Calculated properties

Q: What does r²SCAN+rVV10 with HSE06 band edges give for HgIn(10-14)/ZrSiO4(110) (remark: this method failed a lab check: a barrier's change between two metals on one substrate)?
A: The Schottky barrier Φ_n is 1.55 eV and the Schottky barrier Φ_p is 4.94 eV.

Task: estimate the r²SCAN+rVV10 with HSE06 band edges result for Nb4AlC3(0001)/Y2MoO6(010) (remark: this method failed a lab check: a barrier's change between two metals on one substrate).
Answer: Schottky barrier Φ_n 0.37 eV and Schottky barrier Φ_p 2.96 eV

Q: What does r2SCAN meta-GGA give for VPt2 on top of 4H-SiC(0001)?
A: The interfacial energy per unit area (γ_int) is 1.11 J/m2.

Task: estimate the r²SCAN+rVV10 result for Mo(111) on top of Sr3As4(010) (remark: this method failed a lab check: work of separation).
Answer: work of separation 2.47 J/m2

Q: What does r²SCAN with HSE06 band edges give for Hf3Rh5 on top of Si(111) (remark: this method failed its lab check)?
A: The Schottky barrier Φ_n is 0.62 eV and the Schottky barrier Φ_p is 0.50 eV.

Task: estimate the r²SCAN+rVV10 with HSE06 band edges result for monolayer MoTe2 contacted by PtTe (remark: this method failed a lab check: a barrier's change between two contacts, against spectra).
Answer: Schottky barrier Φ_n 0.947 eV and Schottky barrier Φ_p 0.429 eV

Task: estimate the r²SCAN+rVV10 result for LuPd(100) on top of RuIn3(001) (remark: this method failed a lab check: work of separation).
Answer: work of separation 2.72 J/m2

Q: What does r²SCAN+rVV10 with HSE06 band edges give for Ca4Bi2O(001) on top of Ba2OTe(001)?
A: The band offset VBM(film) − VBM(substrate) is 2.05 eV and the band offset CBM(film) − CBM(substrate) is 0.56 eV.

Q: What does r²SCAN+rVV10 give for PtCoO2(0001) on top of Ta2O5(100)?
A: The shortest distance across the interface is 2.00 angstrom and the interface dipole is -0.82 eV.

Task: estimate the r²SCAN+rVV10 with HSE06 band edges result for monolayer InSe contacted by NbSe2 (remark: this method failed a lab check: a barrier's change between two contacts, against spectra).
Answer: Schottky barrier Φ_n 1.529 eV and Schottky barrier Φ_p 0.883 eV

Task: estimate the HSE06 hybrid DFT result for N_Si at the TiSi(001)/Si(111) interface (1.95×10¹⁴ per cm²) (remark: another sort of site lies lower; a lone dopant may differ; an idealized interface; the same calculation in r2SCAN failed its lab check).
Answer: change in the conduction-band Schottky barrier with dopant segregation (doped − undoped) -0.15 eV

Q: What does r²SCAN+rVV10 give for the TiAl(101)–TiAl-ended Ti3AlC(001) interface?
A: The work of separation is 2.97 J/m2, the work of adhesion (capped at twice the metal surface energy) is 2.97 J/m2, the equilibrium wetting angle θ_eq is 63 deg and the equilibrium interface separation d_eq is 2.30 angstrom.

Q: What does r²SCAN+rVV10 with HSE06 band edges give for TiCoSb(110) on top of Cu2CdSiTe4(001)?
A: The band offset VBM(film) − VBM(substrate) is -0.21 eV and the band offset CBM(film) − CBM(substrate) is 0.05 eV.

Task: estimate the r²SCAN+rVV10 result for the Ga(010)–ScB2(10−11) interface.
Answer: work of separation 2.29 J/m2, work of adhesion (capped at twice the metal surface energy) 2.29 J/m2 and equilibrium interface separation d_eq 1.98 angstrom

Q: What does r²SCAN+rVV10 with HSE06 band edges give for YSi(001)/hexagonal CdS(10-10) (remark: this method failed a lab check: a barrier's change between two metals on one substrate)?
A: The Schottky barrier Φ_n is -0.04 eV and the Schottky barrier Φ_p is 2.23 eV.

Task: estimate the r²SCAN with HSE06 band edges result for CaAl2 on top of diamond(001) (remark: this method failed its lab check).
Answer: Schottky barrier Φ_n 4.30 eV and Schottky barrier Φ_p 1.00 eV